Within r2SCAN meta-GGA, MgRaPH (P3m1, no. 156) is found to have a static dielectric constant of 14.2.
BaLi2SbP (I4mm, no. 107) was studied in GGA-PBEsol, where its formation energy equals -0.81 eV per atom.
Within GGA-PBEsol, intermetallic TiMo2Ir (F-43m, no. 216) is found to have a lowest optical phonon at the zone centre (negative if imaginary) of 128.1 cm⁻¹, an electron-phonon coupling constant λ of 0.754 and an electrons' mean free path at 300 K of 2.470 nm.
Within optB88-vdW, SnIn2S2Te2 (R3m) is found to have a formation energy of -0.45 eV per atom.
intermetallic Hf2V (P4/nmm, no. 129) was studied in GGA-PBEsol, where its density of states within about 0.4 eV of the Fermi level equals 1.263 states/eV per atom.
Within SCAN, the cesium silver phosphide Cs3Ag3P2 (R-3m, no. 166) (remark: doubtful: it includes the strain energy of another functional's geometry) is found to have a formation energy of -0.42 eV per atom.
intermetallic Co4FeNi3 (Im-3m, no. 229) was studied in DFT-LDA, where its calculated band gap equals 0.00 eV.
MgCd5S4Se2 (Pmm2, no. 25) was studied in GGA-PBEsol (remark: doubtful), where its mean electronic relative permittivity equals 6.293 and its long-wavelength refractive index (mean over directions) equals 2.509.
AgNCO (P21/m) (-4.5% uniaxial strain along [100], other dimensions held) was studied in HSE06+D3, where its calculated smallest direct gap equals 4.683 eV.
Within AM05, the radium thallium tantalum oxide Ra2TlTaO6 (Fm-3m, no. 225) is found to have a lowest optical phonon at the zone centre (negative if imaginary) of 51.15 cm⁻¹, a mean electronic relative permittivity of 5.486, a long-wavelength refractive index (mean over directions) of 2.342 and a birefringence (extraordinary less ordinary index) of 0.000.
Hf2ZnN (P63/mmc) (at 3 GPa) was studied in rev-vdW-DF2, where its volume equals 15.2 Å³ per atom.
Pd2Cu2Zn (I4/mmm) was studied in HSE06 hybrid DFT, where its lowest optical phonon at the zone centre (negative if imaginary) equals 104.5 cm⁻¹.